Computed values

Compound; Theory; Energy relative to the starting structure [eV]
Si: the Si(001) surface with 1 As, 2 B and 2 H added, structure 00c74e; r²SCAN; -1.25